Calculated properties

Crystal & System & Theory & Remark & Harmonic wavenumber [cm-1] \\
\hline
α-cristobalite SiO2(101) with 4.9 single silanols per nm² & band of the bend of OH bonded to Si (mixed with the Si-O stretch of OH bonded to Si; motion of the slab's own bonds; the 2nd highest in wavenumber of 3 such; one mode per cell) at the reacting site after the step Ta-O-H* + HfCl4 → Ta-O-HfCl3* + HCl (earlier: TaCl5 binds at O-H and loses Cl as HCl, then H2O replaces the grafted group's Cl with OH, releasing HCl (four times)), 1.6 nm² cell & r2SCAN+rVV10 & such values missed their lab check in r2SCAN+rVV10; the product may have lower forms & 953 \\